In the lab, unstrained Sb2Te (P-3m1) shows a = 4.25, c = 17.58 Å. With r2SCAN+D3(BJ), we obtain for delta-Sb2Te (uniaxial strain ∥ [1-100]: -1.6%) a lattice constant a of 4.262 Å, a lattice constant c of 17.90 Å, a density of 6.497 g/cm³, a mean distance to the nearest neighbour of 2.964 Å, a shortest distance from Te to its first shell of neighbours of 2.987 Å and a longest distance from Te to its first shell of neighbours of 3.163 Å.

Calculations on Bi4S5Te (C2/m) with r2SCAN meta-GGA yield a lattice constant a of 18.12 Å, a lattice constant b of 4.131 Å, a lattice constant c of 8.587 Å, a density of 5.908 g/cm³, a mean distance to the nearest neighbour of 2.688 Å and a β of the conventional cell of 100.6 °.

Calculations on SrAl2Ge2O8 (P-3) with r2SCAN meta-GGA yield a lattice constant a of 5.314 Å, a lattice constant c of 7.766 Å, a density of 3.627 g/cm³ and a mean distance to the nearest neighbour of 1.796 Å.

Calculations on Ga3AuCa2 (Cm) with r2SCAN meta-GGA yield a lattice constant a of 10.60 Å, a lattice constant b of 4.444 Å, a lattice constant c of 7.261 Å, a density of 6.372 g/cm³, a mean distance to the nearest neighbour of 2.770 Å and a β of the conventional cell of 132.2 °.

Calculations on Sc2SiO2 (I4/mmm) with r2SCAN meta-GGA yield a lattice constant a of 3.516 Å, a lattice constant c of 12.69 Å, a density of 3.177 g/cm³, a mean distance to the nearest neighbour of 2.290 Å and a mean distance from Si to its 20 nearest neighbours of 3.463 Å.

With r2SCAN+D3(BJ), we obtain for PbHfSe3Te (P3m1) (biaxially strained by +2.4% in the (0001) plane) a lattice constant a of 3.997 Å, a lattice constant c of 12.47 Å, a density of 7.223 g/cm³, a mean distance to the nearest neighbour of 2.798 Å, a shortest distance from Se to its first shell of neighbours of 2.693 Å and a longest distance from Se to its first shell of neighbours of 2.831 Å.

Calculations on Al4CuAg (P4/mmm) with r2SCAN meta-GGA yield a lattice constant a of 4.105 Å, a lattice constant c of 6.080 Å, a density of 4.527 g/cm³, a mean distance to the nearest neighbour of 2.504 Å and a mean distance from Al to its 10 nearest neighbours of 2.792 Å.

Calculations on PdSrF6 (Fm-3m) with r2SCAN meta-GGA yield a lattice constant a of 8.603 Å, a density of 3.213 g/cm³ and a mean distance to the nearest neighbour of 1.969 Å.

Measurements on unstrained ZnTe (F-43m) find a density of 5.636 g/cm³ (300 K). Measurements on unstrained ZnTe (hexagonal high-temperature form, P63mc) find a = 4.31, c = 7.09 Å (high-temperature form, above 430 C). Calculations on wurtzite ZnTe (P63mc) (uniaxial strain ∥ [0001]: +1.5%) with r2SCAN meta-GGA yield a lattice constant a of 4.300 Å, a lattice constant c of 7.202 Å, a density of 5.558 g/cm³, a mean distance to the nearest neighbour of 2.651 Å, a shortest distance from Te to its first shell of neighbours of 2.651 Å and a longest distance from Te to its first shell of neighbours of 2.671 Å.

Calculations on Sc4HfTiIn6 (I4/mmm) with r2SCAN meta-GGA yield a lattice constant a of 4.433 Å, a lattice constant c of 26.32 Å, a density of 7.030 g/cm³, a mean distance to the nearest neighbour of 3.104 Å, a shortest distance from Hf to its first shell of neighbours of 3.074 Å and a longest distance from Hf to its first shell of neighbours of 3.135 Å.

Calculations on HgCd3Te4 (R3m) (pressurized to 2 GPa) with HSE06 hybrid DFT yield a lattice constant a of 4.573 Å, a lattice constant c of 44.76 Å, a density of 6.441 g/cm³, a mean distance to the nearest neighbour of 2.799 Å, a shortest distance from Cd to its first shell of neighbours of 2.797 Å and a longest distance from Cd to its first shell of neighbours of 2.803 Å.

With r2SCAN meta-GGA, we obtain for Al2SSe2 (Imm2) a lattice constant a of 3.831 Å, a lattice constant b of 11.41 Å, a lattice constant c of 5.577 Å, a density of 3.324 g/cm³, a mean distance to the nearest neighbour of 2.282 Å and a mean distance from Se to its 3 nearest neighbours of 2.431 Å.